Crystal  Symmetry  Functional  Lowest optical phonon at the zone centre (negative if imaginary) [cm⁻¹]
NaScZn4P4  P2/m  r2SCAN  83.57